Computed values

Formula; Symmetry; System; Method; Remark; Result
monoclinic ZrO₂(1̄11) hydroxylated to 4.5 bridged OH groups/nm²; -; "Ta atom (in C12H29N3Ta; bonded to 3 N, and to 2 O of the surface) of the adsorbed product of the step O-H* + Ta(NtBu)(NEt2)3 → O-Ta(NtBu)(NEt2)2* + HNEt2, adsorption density 0.75 nm⁻²"; HSE06 ΔSCF on r2SCAN+rVV10 geometries; "its lab check passed, but had no case like this; its calibration, in a metal, may not carry over; the product may have lower forms; less sure for a transition metal in a compound"; Ta 4f7/2 binding energy (referenced to the vacuum level of the adsorbate-free surface, calibrated to one measured line) 29.28 eV
monoclinic hafnium oxide; -; (V(O) + W(Hf)) complex, charge +2, spin 1, on the O site with 3 Hf at a mean 2.08 Å, about C1 symmetry, nucleus: O with 1 W at 2.00 Å and 2 Hf at 2.12 to 2.14 Å, 2.0 Å from the atom with the most spin; r2SCAN on HSE06 geometries; the sign means little, as η is near 1; CQ(¹⁷O) 2.84 MHz
cubic diamond (carbon); -; (B(C) + Al(C)) complex, charge +1, spin 1/2, about Cs symmetry, nucleus: Al with 3 C at 1.80 to 1.84 Å and 1 B at 1.92 Å, part of the defect, 1.84 Å from the atom with the most spin; PBEsol on HSE06 geometries; probably depends on the cell's size; atomic spin population (Voronoi partitioning) 0.041 electrons
4H-silicon carbide; -; Si vacancy adjacent to a vanadium dopant on a Si site, 4H polytype, charge -2, spin 1/2, on the hexagonal site of Si and the quasi-cubic site of Si, about C1 symmetry, nucleus: Si with 4 C at 1.83 to 1.91 Å, 1.83 Å from the atom with the most spin, the higher in isotropic coupling's size of 2 such; PBEsol on HSE06 geometries; "the ground state is unsure; the isotropic part lacks core polarization"; "²⁹Si a_iso 19.6 MHz; ²⁹Si anisotropic HFCC A_aniso (A∥ = A_iso + 2A_aniso) 0.57 MHz"
amorphous multicomponent oxide with In, Ga and Zn cations in a mole ratio of 5:1:3; -; "In atom (neighbours O at 2.12, 2.12, 2.16, 2.19, 2.33 and 2.46 Å; nearest metal Zn at 3.23 Å; 3.67 Å from the defect) at interstitial H (charge +1; as a hydroxyl; nearest metals Ga at 2.3 Å, In at 2.5 Å, Ga at 2.8 Å, In at 2.9 Å and Zn at 3.0 Å)"; r²SCAN; "such values missed their lab check, which had only other elements; a learned potential made the glass; includes a lasting rearrangement of the glass"; "¹¹⁵In nuclear quadrupole coupling constant (C_Q) 219 MHz; quadrupolar asymmetry parameter ηQ 0.74"
glassy La₂O₃; -; reaction La-O + NH3 → La-NH2 + H-O of one molecule with one La-O bond, averaged over 3 representative bonds; PBE0-D3(BJ) on r2SCAN+rVV10 geometries; "the same calculation in r2SCAN+rVV10 missed its lab check on reaction energies; a learned potential made the glass; the search is unsure in glasses with a metal; at some sites the attacked bond doesn't fully break; at some sites it includes a lasting rearrangement of the glass"; net reaction energy E_rxn (reference: molecule in vacuum and empty glass matrix, negative values favorable) 0.20 eV
Al; Fm-3m; randomly placed Ti atoms on Al sites, 5.8 per 100 lattice sites, atoms at rest, averaged over directions; PBEsol + Kubo-Greenwood; -; "electrical resistivity in the T → 0 limit 32.6 micro-ohm cm; specific residual resistivity of the defects ρ0/c 5.7 μΩ cm per % of sites"
product complex (PC) for Hf(CH₃O)₄ + HI → Hf(CH₃O)₃I + CH₃OH (protolysis, gas phase); -; calculated as a singlet; PW6B95-D3(BJ)//ωB97X-D3(BJ); not checked against measurements; enthalpy relative to the separated reactants at 298 K -82.6 kJ/mol